Simulation summary

Crystal	Case	Method	Remark	Mean nearest-neighbor distance of Si [Å]	Shortest nearest-neighbor distance of Si [Å]	Longest nearest-neighbor distance of Si [Å]	Displacement of Si from the lattice site [Å]	Mean nearest-neighbor distance of the replaced atom in the undoped host [Å]
MgZnO2 (Pmc21) with Si on 6.25% of the Zn sites (1.3×10²¹ cm⁻³)	ordered alloy, periodic array of neutral dopants, at the undoped r2SCAN lattice, site symmetry m	r2SCAN	not checked against measurements	1.663	1.662	1.666	0.03	1.982